Relaxed structures from a DFT study of Ge at the Σ5 (310)[001] symmetric tilt grain boundary in fcc Rh

They can include metastable forms and reference structures, such as a clean host or a free molecule. Learned potentials proposed many of the starting structures, and made any amorphous part.

A periodic cell (GeRh151), relaxed in r2SCAN with the first 24 atoms held:
152
Lattice="7.6012 6.0093 0 -7.6012 6.0093 0 0 0 23.541" pbc="T T T"
Rh -1.9 2.79 0.584
Rh 1.9 2.79 0.584
Rh -1.9 8.799 0.584
Rh 1.9 8.799 0.584
Rh 0 0.885 0.99
Rh -3.801 6.894 0.99
Rh 0 6.894 0.99
Rh 3.801 6.894 0.99
Rh -5.701 5.105 1.767
Rh -1.9 5.105 1.767
Rh 1.9 5.105 1.767
Rh 5.701 5.105 1.767
Rh -1.9 2.1 21.774
Rh 1.9 2.1 21.774
Rh -1.9 8.109 21.774
Rh 1.9 8.109 21.774
Rh -3.8 3.89 22.551
Rh 0 3.889 22.551
Rh 3.8 3.89 22.551
Rh 0 9.899 22.551
Rh -5.701 5.795 22.957
Rh -1.9 5.795 22.957
Rh 1.9 5.794 22.957
Rh 5.701 5.795 22.957
Rh -3.8 3.297 2.268
Rh 0 3.299 2.268
Rh 3.8 3.302 2.265
Rh 0 9.311 2.265
Rh 1.902 1.504 2.85
Rh -1.9 1.503 2.853
Rh -1.9 7.514 2.853
Rh 1.9 7.513 2.851
Rh -3.803 5.697 3.485
Rh 0 5.698 3.485
Rh 3.796 5.699 3.483
Rh 0.003 11.709 3.483
Rh -1.901 3.894 4.114
Rh 1.9 3.889 4.111
Rh -1.902 9.91 4.104
Rh 1.899 9.897 4.111
Rh -0.002 2.097 4.685
Rh -3.803 8.108 4.689
Rh 0.001 8.107 4.688
Rh 3.802 8.106 4.685
Rh -5.709 6.314 5.254
Rh -1.902 6.315 5.259
Rh 1.908 6.315 5.255
Rh 5.699 6.317 5.268
Rh -3.801 4.505 5.886
Rh -0.004 4.506 5.886
Rh 3.797 4.504 5.887
Rh -0.001 10.514 5.887
Rh -1.903 2.692 6.511
Rh 1.892 2.701 6.508
Rh -1.903 8.701 6.496
Rh 1.903 8.71 6.508
Rh -0.004 0.904 7.087
Rh -3.815 6.912 7.087
Rh 0.007 6.913 7.086
Rh 3.796 6.913 7.089
Rh -5.698 5.123 7.658
Rh -1.905 5.129 7.667
Rh 1.891 5.123 7.658
Rh 5.698 5.113 7.667
Rh -3.801 3.322 8.291
Rh -0.007 3.322 8.291
Rh 3.794 3.304 8.293
Rh 0.001 9.312 8.291
Rh 1.882 1.5 8.921
Ge -1.905 7.518 8.859
Rh 1.91 7.509 8.921
Rh 5.697 7.513 8.927
Rh -3.798 5.738 9.513
Rh -0.01 5.737 9.511
Rh 3.802 5.702 9.502
Rh -0.006 11.713 9.502
Rh -1.903 3.929 10.017
Rh 1.89 3.917 10.009
Rh -1.902 9.88 9.994
Rh 1.904 9.926 10.007
Rh -0.012 2.118 10.788
Rh 3.807 8.126 10.788
Rh -3.841 8.152 10.797
Rh 0.033 8.153 10.794
Rh -5.719 6.225 11.192
Rh 1.911 6.225 11.191
Rh 5.698 6.202 11.187
Rh -1.904 6.283 11.166
Rh -1.905 3.214 12.358
Rh 1.892 3.22 12.358
Rh -1.904 9.22 12.357
Rh 1.901 9.228 12.357
Rh -3.805 5.117 12.74
Rh -0.009 5.117 12.741
Rh 3.794 5.115 12.762
Rh -0.008 11.124 12.762
Rh -5.706 6.909 13.541
Rh -1.905 6.903 13.543
Rh 1.895 6.91 13.541
Rh 5.696 6.909 13.535
Rh -0.006 2.704 14.04
Rh -3.807 8.713 14.041
Rh -0.002 8.713 14.042
Rh 3.799 8.714 14.04
Rh -1.905 4.501 14.621
Rh 1.892 4.501 14.625
Rh -1.905 10.509 14.623
Rh 1.898 10.511 14.624
Rh -0.004 0.307 15.254
Rh -3.803 6.314 15.251
Rh -0.004 6.314 15.251
Rh 3.798 6.316 15.253
Rh -1.901 2.112 15.884
Rh 1.899 2.111 15.882
Rh -1.902 8.12 15.881
Rh 1.9 8.12 15.883
Rh -3.802 3.907 16.457
Rh -0.003 3.907 16.458
Rh 3.796 3.908 16.456
Rh 0 9.918 16.455
Rh -5.704 5.698 17.034
Rh -1.904 5.698 17.033
Rh 1.896 5.699 17.034
Rh 5.697 5.697 17.033
Rh -0.003 1.498 17.657
Rh -3.803 7.508 17.655
Rh -0.002 7.508 17.655
Rh 3.798 7.508 17.657
Rh -1.902 3.309 18.28
Rh 1.898 3.309 18.279
Rh -1.902 9.318 18.276
Rh 1.9 9.318 18.279
Rh -3.803 5.1 18.855
Rh -0.003 5.1 18.855
Rh 3.798 5.1 18.855
Rh -0.003 11.109 18.855
Rh -5.705 6.896 19.431
Rh -1.904 6.896 19.43
Rh 1.897 6.895 19.431
Rh 5.698 6.896 19.431
Rh -0.002 2.692 20.059
Rh -3.803 8.7 20.058
Rh -0.002 8.701 20.058
Rh 3.798 8.701 20.06
Rh -5.701 4.507 20.689
Rh -1.901 4.507 20.688
Rh 1.9 4.507 20.688
Rh 5.701 4.506 20.688
Rh -0.001 0.294 21.273
Rh -3.801 6.303 21.273
Rh -0.001 6.303 21.273
Rh 3.8 6.303 21.274

A periodic cell (GeRh151), relaxed in r2SCAN with the first 24 atoms held:
152
Lattice="7.6012 6.0093 0 -7.6012 6.0093 0 0 0 23.541" pbc="T T T"
Rh -1.9 2.79 0.584
Rh 1.9 2.79 0.584
Rh -1.9 8.799 0.584
Rh 1.9 8.799 0.584
Rh 0 0.885 0.99
Rh -3.801 6.894 0.99
Rh 0 6.894 0.99
Rh 3.801 6.894 0.99
Rh -5.701 5.105 1.767
Rh -1.9 5.105 1.767
Rh 1.9 5.105 1.767
Rh 5.701 5.105 1.767
Rh -1.9 2.1 21.774
Rh 1.9 2.1 21.774
Rh -1.9 8.109 21.774
Rh 1.9 8.109 21.774
Rh -3.8 3.89 22.551
Rh 0 3.889 22.551
Rh 3.8 3.89 22.551
Rh 0 9.899 22.551
Rh -5.701 5.795 22.957
Rh -1.9 5.795 22.957
Rh 1.9 5.794 22.957
Rh 5.701 5.795 22.957
Rh -3.8 3.297 2.266
Rh 0.001 3.301 2.263
Rh 3.8 3.297 2.27
Rh -0.001 9.31 2.263
Rh -1.89 1.505 2.857
Rh -5.7 7.51 2.856
Rh -1.898 7.51 2.855
Rh 1.892 7.514 2.857
Rh -3.801 5.692 3.485
Rh 0.001 5.693 3.484
Rh 3.799 5.702 3.475
Rh -0.002 11.701 3.483
Rh -1.902 3.889 4.109
Rh 1.899 3.891 4.112
Rh -1.901 9.9 4.112
Rh 1.9 9.899 4.108
Rh 0.002 2.094 4.684
Rh -3.8 8.101 4.689
Rh -0.002 8.104 4.684
Rh 3.8 8.103 4.688
Rh -5.7 6.309 5.265
Rh -1.904 6.309 5.265
Rh 1.899 6.31 5.26
Rh 5.701 6.31 5.26
Rh -3.802 4.494 5.887
Rh -0.003 4.504 5.885
Rh 3.799 4.494 5.888
Rh -0.001 10.512 5.885
Rh -1.899 2.685 6.507
Rh 1.899 2.69 6.509
Rh -1.903 8.698 6.51
Rh 1.893 8.694 6.507
Rh 0.003 0.896 7.083
Rh -3.806 6.913 7.097
Rh -0.01 6.906 7.083
Rh 3.797 6.904 7.08
Rh -5.707 5.108 7.659
Rh -1.9 5.109 7.66
Rh 1.907 5.109 7.652
Rh 5.689 5.109 7.652
Rh -3.803 3.302 8.289
Rh 0.001 3.302 8.284
Rh -0.006 9.311 8.284
Ge 3.798 3.27 8.371
Rh -5.705 7.494 8.926
Rh -1.904 7.494 8.925
Rh 1.894 7.496 8.919
Rh 5.703 7.496 8.92
Rh -3.803 5.695 9.509
Rh 0.011 5.695 9.506
Rh 3.798 5.713 9.487
Rh -0.016 11.704 9.508
Rh -1.896 3.891 9.996
Rh 1.899 3.889 9.99
Rh -1.907 9.898 9.99
Rh 1.891 9.9 9.996
Rh -0.003 2.099 10.799
Rh -3.802 8.09 10.809
Rh 0 8.108 10.794
Rh 3.799 8.119 10.801
Rh -5.716 6.196 11.191
Rh -1.89 6.196 11.191
Rh 1.907 6.207 11.186
Rh 5.689 6.206 11.185
Rh -1.905 3.229 12.355
Rh 1.899 3.226 12.353
Rh -1.905 9.234 12.354
Rh 1.898 9.237 12.355
Rh -3.807 5.127 12.759
Rh 0.001 5.125 12.765
Rh 3.794 5.127 12.771
Rh -0.014 11.134 12.764
Rh -5.706 6.919 13.533
Rh -1.906 6.918 13.533
Rh 1.898 6.918 13.534
Rh 5.694 6.919 13.533
Rh -0.004 2.714 14.035
Rh -3.805 8.723 14.037
Rh -0.003 8.723 14.036
Rh 3.797 8.726 14.038
Rh -5.707 4.511 14.624
Rh -1.903 4.511 14.625
Rh 1.897 4.511 14.624
Rh 5.696 4.511 14.624
Rh -0.003 0.316 15.251
Rh -3.804 6.324 15.25
Rh -0.003 6.325 15.252
Rh 3.798 6.325 15.254
Rh -1.901 2.12 15.879
Rh 1.9 2.12 15.88
Rh -1.902 8.129 15.88
Rh 1.899 8.13 15.88
Rh -3.803 3.915 16.456
Rh -0.002 3.914 16.457
Rh 3.799 3.914 16.457
Rh -0.002 9.924 16.456
Rh -5.705 5.706 17.033
Rh -1.904 5.706 17.033
Rh 1.897 5.706 17.033
Rh 5.698 5.705 17.033
Rh -0.002 1.505 17.655
Rh -3.803 7.514 17.655
Rh -0.003 7.514 17.655
Rh 3.798 7.515 17.655
Rh -1.902 3.314 18.278
Rh 1.899 3.314 18.278
Rh -1.901 9.323 18.278
Rh 1.899 9.323 18.278
Rh -3.803 5.104 18.855
Rh -0.003 5.105 18.855
Rh 3.798 5.104 18.855
Rh -0.002 11.114 18.855
Rh -5.704 6.9 19.43
Rh -1.904 6.899 19.43
Rh 1.897 6.899 19.43
Rh 5.697 6.899 19.43
Rh -0.002 2.694 20.059
Rh -3.802 8.704 20.059
Rh -0.002 8.704 20.059
Rh 3.799 8.704 20.058
Rh -5.701 4.509 20.688
Rh -1.901 4.509 20.688
Rh 1.9 4.509 20.688
Rh 5.701 4.509 20.687
Rh -0.001 0.295 21.273
Rh -3.801 6.305 21.273
Rh 0 6.304 21.273
Rh 3.8 6.304 21.272

A slab (GeRh152), relaxed in r2SCAN with the first 24 atoms held:
153
Lattice="7.6012 6.0093 0 -7.6012 6.0093 0 0 0 35.29" pbc="T T F"
Rh -1.902 2.07 15.888
Rh 1.899 2.069 15.888
Rh -1.902 8.079 15.888
Rh 1.899 8.079 15.888
Rh -3.802 3.863 16.633
Rh -0.002 3.863 16.633
Rh 3.799 3.863 16.633
Rh -0.002 9.872 16.633
Rh -5.702 5.768 17.058
Rh -1.902 5.768 17.058
Rh 1.899 5.768 17.058
Rh 5.699 5.768 17.058
Rh -1.902 2.848 18.229
Rh 1.899 2.848 18.229
Rh -1.902 8.857 18.229
Rh 1.899 8.857 18.229
Rh -0.002 0.94 18.611
Rh -3.802 6.949 18.611
Rh -0.002 6.949 18.611
Rh 3.799 6.949 18.611
Rh -5.702 5.164 19.42
Rh -1.902 5.164 19.42
Rh 1.899 5.164 19.42
Rh 5.699 5.164 19.42
Ge -0.006 1.443 6.031
Rh 1.852 3.266 6.449
Rh -1.863 3.265 6.45
Rh -1.916 9.281 6.485
Rh 1.905 9.282 6.482
Rh -3.785 5.039 7.035
Rh 3.776 5.04 7.035
Rh -0.005 5.097 7.046
Rh -0.006 11.081 6.98
Rh -5.672 6.856 7.55
Rh -1.908 6.872 7.571
Rh 1.899 6.872 7.573
Rh 5.661 6.856 7.551
Rh -3.824 8.659 8.102
Rh -0.005 8.664 8.118
Rh 3.811 8.659 8.101
Rh -0.005 2.703 8.199
Rh -1.906 10.503 8.741
Rh 1.894 10.502 8.74
Rh -1.902 4.494 8.758
Rh 1.892 4.495 8.757
Rh -0.004 0.291 9.364
Rh -3.791 6.306 9.368
Rh -0.004 6.305 9.365
Rh 3.782 6.306 9.371
Rh -1.904 8.09 9.942
Rh 1.895 8.091 9.942
Rh -1.905 2.074 9.957
Rh 1.896 2.075 9.956
Rh -3.8 3.879 10.548
Rh 3.793 3.878 10.548
Rh -0.004 9.893 10.543
Rh -0.005 3.898 10.593
Rh -5.701 5.673 11.133
Rh -1.9 5.678 11.149
Rh 5.694 5.673 11.132
Rh 1.893 5.679 11.151
Rh -0.004 1.469 11.759
Rh -3.802 7.481 11.76
Rh -0.003 7.489 11.761
Rh 3.795 7.481 11.761
Rh -1.905 3.266 12.368
Rh 1.9 3.265 12.368
Rh -1.904 9.275 12.357
Rh 1.899 9.275 12.357
Rh -3.805 5.068 12.948
Rh 3.799 5.068 12.948
Rh -0.003 11.076 12.946
Rh -0.002 5.074 12.965
Rh -5.704 6.868 13.541
Rh -1.902 6.869 13.543
Rh 1.895 6.869 13.543
Rh 5.697 6.869 13.541
Rh -0.003 2.662 14.161
Rh -3.801 8.671 14.161
Rh -0.003 8.676 14.166
Rh 3.795 8.672 14.161
Rh -1.903 4.473 14.782
Rh 1.9 4.473 14.782
Rh -1.902 10.484 14.777
Rh 1.899 10.483 14.778
Rh -0.002 0.261 15.369
Rh -3.803 6.27 15.371
Rh -0.002 6.273 15.375
Rh 3.8 6.271 15.371
Rh -3.802 3.355 19.917
Rh -0.001 3.355 19.916
Rh 3.8 3.354 19.917
Rh -0.001 9.364 19.917
Rh -1.902 1.558 20.497
Rh 1.898 1.558 20.497
Rh -1.902 7.567 20.497
Rh 1.899 7.568 20.497
Rh -3.803 5.757 21.127
Rh -0.003 5.756 21.127
Rh 3.798 5.757 21.127
Rh -0.003 11.766 21.127
Rh -1.904 3.951 21.747
Rh 1.897 3.951 21.747
Rh -1.904 9.96 21.747
Rh 1.897 9.96 21.747
Rh -0.003 2.149 22.332
Rh -3.803 8.159 22.333
Rh -0.003 8.158 22.333
Rh 3.798 8.158 22.333
Rh -5.703 6.358 22.925
Rh -1.903 6.357 22.925
Rh 1.898 6.357 22.925
Rh 5.699 6.357 22.924
Rh -3.804 4.563 23.526
Rh -0.003 4.564 23.526
Rh 3.797 4.564 23.526
Rh -0.003 10.573 23.525
Rh -1.903 2.756 24.145
Rh 1.897 2.756 24.145
Rh -1.903 8.765 24.145
Rh 1.897 8.765 24.145
Rh -0.004 0.964 24.73
Rh -3.805 6.973 24.73
Rh -0.004 6.973 24.73
Rh 3.797 6.974 24.73
Rh -5.705 5.168 25.34
Rh -1.904 5.168 25.34
Rh 1.897 5.168 25.34
Rh 5.697 5.168 25.34
Rh -3.805 3.393 25.921
Rh -0.004 3.393 25.921
Rh 3.797 3.393 25.921
Rh -0.004 9.402 25.921
Rh -1.905 1.575 26.528
Rh 1.895 1.575 26.528
Rh -1.905 7.585 26.528
Rh 1.895 7.585 26.528
Rh -3.806 5.743 27.167
Rh -0.005 5.743 27.167
Rh 3.795 5.743 27.167
Rh -0.006 11.752 27.166
Rh -1.905 3.952 27.712
Rh 1.896 3.952 27.712
Rh -1.905 9.961 27.712
Rh 1.896 9.961 27.712
Rh -0.005 2.139 28.243
Rh -3.805 8.148 28.243
Rh -0.005 8.148 28.243
Rh 3.796 8.148 28.243
Rh -5.706 6.383 28.792
Rh -1.905 6.383 28.792
Rh 1.895 6.382 28.792
Rh 5.696 6.383 28.792

A slab (GeRh151), relaxed in r2SCAN with the first 24 atoms held:
152
Lattice="7.6012 6.0093 0 -7.6012 6.0093 0 0 0 35.29" pbc="T T F"
Rh -1.902 2.07 15.888
Rh 1.899 2.069 15.888
Rh -1.902 8.079 15.888
Rh 1.899 8.079 15.888
Rh -3.802 3.863 16.633
Rh -0.002 3.863 16.633
Rh 3.799 3.863 16.633
Rh -0.002 9.872 16.633
Rh -5.702 5.768 17.058
Rh -1.902 5.768 17.058
Rh 1.899 5.768 17.058
Rh 5.699 5.768 17.058
Rh -1.902 2.848 18.229
Rh 1.899 2.848 18.229
Rh -1.902 8.857 18.229
Rh 1.899 8.857 18.229
Rh -0.002 0.94 18.611
Rh -3.802 6.949 18.611
Rh -0.002 6.949 18.611
Rh 3.799 6.949 18.611
Rh -5.702 5.164 19.42
Rh -1.902 5.164 19.42
Rh 1.899 5.164 19.42
Rh 5.699 5.164 19.42
Rh -1.905 3.292 6.493
Rh 1.895 3.292 6.492
Rh -1.905 9.301 6.492
Rh 1.895 9.301 6.492
Rh -3.805 5.057 7.041
Rh -0.005 5.057 7.041
Rh 3.796 5.057 7.041
Rh -0.005 11.066 7.041
Rh -5.705 6.87 7.571
Rh -1.904 6.87 7.571
Rh 1.896 6.87 7.571
Rh 5.697 6.87 7.571
Rh -0.005 2.652 8.117
Rh -3.806 8.661 8.117
Rh -0.005 8.661 8.117
Rh 3.795 8.661 8.118
Rh -1.905 4.494 8.757
Rh 1.895 4.494 8.757
Rh -1.905 10.503 8.757
Rh 1.895 10.503 8.757
Rh -0.004 0.302 9.363
Rh -3.804 6.311 9.363
Rh -0.004 6.312 9.363
Rh 3.797 6.312 9.363
Rh -1.904 2.077 9.944
Rh 1.897 2.077 9.944
Rh -1.904 8.086 9.944
Rh 1.897 8.086 9.944
Rh -3.804 3.882 10.554
Rh -0.004 3.882 10.554
Rh 3.797 3.882 10.554
Rh -0.004 9.891 10.554
Rh -5.704 5.674 11.139
Rh -1.903 5.674 11.14
Rh 1.897 5.674 11.139
Rh 5.698 5.674 11.139
Rh -0.003 1.472 11.76
Rh -3.804 7.481 11.76
Rh -0.003 7.481 11.76
Rh 3.798 7.481 11.76
Rh -1.902 3.264 12.36
Rh 1.898 3.264 12.36
Rh -1.903 9.273 12.36
Rh 1.898 9.273 12.36
Rh -3.803 5.068 12.949
Rh -0.003 5.068 12.95
Rh 3.798 5.068 12.949
Rh -0.003 11.077 12.949
Rh -5.704 6.869 13.542
Rh -1.903 6.869 13.542
Rh 1.897 6.869 13.542
Rh 5.698 6.869 13.542
Rh -0.003 2.662 14.161
Rh -3.803 8.672 14.161
Rh -0.003 8.672 14.161
Rh 3.798 8.672 14.16
Rh -1.902 4.474 14.778
Rh 1.899 4.473 14.778
Rh -1.902 10.483 14.778
Rh 1.899 10.483 14.778
Rh -0.001 0.261 15.37
Rh -3.802 6.271 15.371
Rh -0.001 6.271 15.371
Rh 3.799 6.27 15.37
Rh -3.802 3.356 19.919
Rh -0.002 3.355 19.918
Rh 3.797 3.354 19.914
Rh 0.001 9.363 19.915
Rh -1.902 1.561 20.496
Rh 1.898 1.557 20.496
Rh -1.902 7.57 20.497
Rh 1.901 7.567 20.497
Rh -3.803 5.756 21.127
Rh -0.004 5.756 21.127
Rh 3.8 5.756 21.126
Rh -0.006 11.766 21.125
Rh -1.904 3.95 21.749
Rh 1.896 3.949 21.748
Rh 1.897 9.958 21.749
Rh -1.904 9.96 21.754
Rh -0.001 2.15 22.335
Rh -3.805 8.159 22.333
Rh -0.001 8.159 22.332
Rh 3.795 8.159 22.335
Rh -5.701 6.361 22.922
Rh -1.904 6.358 22.924
Rh 1.894 6.36 22.923
Rh 5.698 6.358 22.928
Rh -3.806 4.562 23.529
Rh -0.002 4.562 23.53
Rh 3.789 4.566 23.532
Rh 0.005 10.576 23.53
Rh -1.903 2.756 24.147
Rh -1.905 8.783 24.111
Rh 1.902 2.749 24.156
Rh 1.892 8.759 24.156
Rh -0.003 0.965 24.731
Rh -3.799 6.968 24.733
Rh -0.012 6.968 24.733
Rh 3.795 6.976 24.731
Rh -5.715 5.163 25.324
Rh -1.904 5.168 25.345
Rh 1.906 5.163 25.326
Rh 5.696 5.167 25.343
Rh -3.8 3.395 25.93
Rh -0.01 3.396 25.932
Rh 3.804 3.375 25.936
Rh -0.013 9.387 25.935
Rh -1.904 1.568 26.523
Rh 1.905 1.571 26.539
Rh -1.905 7.597 26.514
Rh 1.883 7.579 26.538
Rh -3.815 5.735 27.175
Rh 0 5.736 27.178
Rh 3.797 5.738 27.158
Rh -0.007 11.748 27.157
Rh 1.888 3.946 27.715
Rh -1.908 3.952 27.724
Rh -1.905 9.969 27.709
Rh 1.902 9.954 27.713
Rh 0.001 2.127 28.244
Rh 3.788 8.136 28.243
Rh -3.797 8.127 28.282
Rh -0.015 8.131 28.282
Ge -1.908 6.369 28.71
Rh -5.732 6.36 28.791
Rh 1.921 6.361 28.791
Rh 5.696 6.387 28.794

A slab (GeRh152), relaxed in r2SCAN with the first 24 atoms held:
153
Lattice="7.6012 6.0093 0 -7.6012 6.0093 0 0 0 35.29" pbc="T T F"
Rh -1.902 2.07 15.888
Rh 1.899 2.069 15.888
Rh -1.902 8.079 15.888
Rh 1.899 8.079 15.888
Rh -3.802 3.863 16.633
Rh -0.002 3.863 16.633
Rh 3.799 3.863 16.633
Rh -0.002 9.872 16.633
Rh -5.702 5.768 17.058
Rh -1.902 5.768 17.058
Rh 1.899 5.768 17.058
Rh 5.699 5.768 17.058
Rh -1.902 2.848 18.229
Rh 1.899 2.848 18.229
Rh -1.902 8.857 18.229
Rh 1.899 8.857 18.229
Rh -0.002 0.94 18.611
Rh -3.802 6.949 18.611
Rh -0.002 6.949 18.611
Rh 3.799 6.949 18.611
Rh -5.702 5.164 19.42
Rh -1.902 5.164 19.42
Rh 1.899 5.164 19.42
Rh 5.699 5.164 19.42
Ge 1.894 5.499 5.549
Rh 1.894 3.226 6.46
Rh -1.929 3.284 6.489
Rh -1.883 9.293 6.489
Rh 1.895 9.336 6.487
Rh -3.802 5.058 7.049
Rh -0.038 5.058 6.987
Rh 3.827 5.058 6.986
Rh -0.009 11.067 7.049
Rh 1.896 6.92 7.525
Rh -5.707 6.84 7.589
Rh -1.917 6.872 7.578
Rh 5.707 6.872 7.578
Rh -0.012 2.652 8.11
Rh -3.801 8.661 8.111
Rh -0.004 8.669 8.13
Rh 3.794 8.669 8.131
Rh 1.895 4.496 8.729
Rh -1.921 4.489 8.772
Rh -1.891 10.498 8.772
Rh 1.895 10.494 8.774
Rh -0.001 6.307 9.348
Rh 3.792 6.307 9.347
Rh -0.003 0.303 9.369
Rh -3.806 6.312 9.369
Rh -1.911 2.074 9.947
Rh 1.897 2.082 9.939
Rh -1.897 8.083 9.947
Rh 1.897 8.087 9.966
Rh -0.002 3.882 10.541
Rh 3.795 3.883 10.541
Rh -3.811 3.883 10.569
Rh 0.001 9.892 10.569
Rh -5.705 5.682 11.146
Rh -1.898 5.673 11.141
Rh 1.896 5.671 11.125
Rh 5.692 5.674 11.141
Rh -0.005 1.474 11.761
Rh -3.803 7.484 11.76
Rh -0.003 7.48 11.763
Rh 3.796 7.479 11.764
Rh -1.9 3.264 12.359
Rh 1.898 3.264 12.358
Rh -1.906 9.274 12.359
Rh 1.898 9.279 12.368
Rh 0 5.067 12.947
Rh 3.795 5.067 12.948
Rh -3.8 5.071 12.953
Rh -0.006 11.081 12.954
Rh -5.704 6.87 13.545
Rh -1.903 6.869 13.543
Rh 1.896 6.868 13.536
Rh 5.697 6.869 13.543
Rh -0.002 2.662 14.162
Rh -3.804 8.672 14.162
Rh -0.005 8.672 14.162
Rh 3.799 8.672 14.162
Rh -1.9 4.474 14.78
Rh 1.898 4.475 14.777
Rh -1.904 10.484 14.78
Rh 1.899 10.484 14.776
Rh -0.001 0.263 15.373
Rh -3.802 6.272 15.373
Rh -0.001 6.271 15.371
Rh 3.799 6.271 15.37
Rh -3.802 3.355 19.917
Rh -0.001 3.355 19.917
Rh 3.8 3.355 19.917
Rh -0.001 9.364 19.917
Rh -1.902 1.558 20.498
Rh 1.899 1.559 20.497
Rh -1.902 7.568 20.498
Rh 1.899 7.568 20.497
Rh -3.803 5.757 21.127
Rh -0.003 5.757 21.127
Rh 3.798 5.757 21.127
Rh -0.003 11.767 21.127
Rh -1.904 3.952 21.748
Rh 1.897 3.952 21.748
Rh -1.904 9.961 21.748
Rh 1.897 9.961 21.748
Rh -0.003 2.15 22.333
Rh -3.803 8.16 22.334
Rh -0.003 8.159 22.334
Rh 3.798 8.159 22.334
Rh -5.703 6.359 22.925
Rh -1.903 6.359 22.926
Rh 1.898 6.359 22.925
Rh 5.699 6.359 22.925
Rh -3.804 4.565 23.527
Rh -0.003 4.565 23.527
Rh 3.797 4.565 23.527
Rh -0.003 10.574 23.527
Rh -1.903 2.757 24.146
Rh 1.897 2.757 24.146
Rh -1.903 8.767 24.146
Rh 1.897 8.767 24.146
Rh -0.004 0.966 24.732
Rh -3.805 6.975 24.732
Rh -0.004 6.975 24.732
Rh 3.797 6.975 24.732
Rh -5.705 5.17 25.341
Rh -1.904 5.17 25.341
Rh 1.897 5.17 25.341
Rh 5.697 5.17 25.341
Rh -3.805 3.395 25.922
Rh -0.004 3.395 25.922
Rh 3.797 3.395 25.922
Rh -0.004 9.404 25.922
Rh -1.906 1.577 26.529
Rh 1.895 1.577 26.529
Rh -1.905 7.587 26.529
Rh 1.895 7.587 26.529
Rh -3.806 5.745 27.168
Rh -0.005 5.745 27.168
Rh 3.795 5.745 27.168
Rh -0.006 11.754 27.168
Rh -1.905 3.954 27.714
Rh 1.896 3.954 27.714
Rh -1.905 9.963 27.714
Rh 1.896 9.963 27.714
Rh -0.005 2.141 28.245
Rh -3.805 8.15 28.245
Rh -0.005 8.15 28.245
Rh 3.796 8.15 28.245
Rh -5.706 6.385 28.794
Rh -1.905 6.385 28.794
Rh 1.895 6.385 28.794
Rh 5.696 6.385 28.794
